DFT results

With r2SCAN, we obtain for cubic PtZnGe (#216) a K_0 of 133 GPa.